Simulation summary

r2SCAN meta-GGA gives Mn4AlSnGe (P1) a volumetric mass density of 6.37 g/cc, a decomposition energy ΔEd (compound minus competing phases) of 80 meV atom⁻¹, a cohesive energy per atom of 3.48 eV atom⁻¹ and a D(EF) of 0.50 per eV per atom.
r²SCAN+rVV10 gives Zn4As2Se (C2, monoclinic) a volumetric mass density of 5.60 g/cc, a decomposition energy ΔEd (compound minus competing phases) of 20 meV atom⁻¹ and a cohesive energy per atom of 2.58 eV atom⁻¹.
r²SCAN+rVV10 gives HgGeMoBr6 (P-1, triclinic) a volumetric mass density of 5.26 g/cc, a decomposition energy ΔEd (compound minus competing phases) of 35 meV atom⁻¹ and a cohesive energy per atom of 2.80 eV atom⁻¹.
r²SCAN+rVV10 gives MnTaNb2S6 (P21, monoclinic) a volumetric mass density of 5.49 g/cc, a decomposition energy ΔEd (compound minus competing phases) of 125 meV atom⁻¹, a cohesive energy per atom of 5.58 eV atom⁻¹ and a D(EF) of 0.06 per eV per atom.
r2SCAN meta-GGA predicts that VPt2Al3 (R-3m, rhombohedral) has a volumetric mass density of 9.13 g/cc, a decomposition energy ΔEd (compound minus competing phases) of 75 meV atom⁻¹, a cohesive energy per atom of 5.33 eV atom⁻¹ and a D(EF) of 0.38 per eV per atom.
r2SCAN meta-GGA predicts that W2Be2C3 (P63/mmc, hexagonal) has a volumetric mass density of 11.42 g/cc, a decomposition energy ΔEd (compound minus competing phases) of 14 meV atom⁻¹, a cohesive energy per atom of 6.84 eV atom⁻¹ and a D(EF) of 0.08 per eV per atom.
r²SCAN+rVV10 predicts that Mg4HgO5 (R-3m) has a volumetric mass density of 5.91 g/cc, a decomposition energy ΔEd (compound minus competing phases) of 23 meV atom⁻¹ and a cohesive energy per atom of 4.71 eV atom⁻¹.
r2SCAN meta-GGA gives Cd2Sc2O5 (Cm, monoclinic) a volumetric mass density of 5.61 g/cc, a decomposition energy ΔEd (compound minus competing phases) of 42 meV atom⁻¹ and a cohesive energy per atom of 5.37 eV atom⁻¹.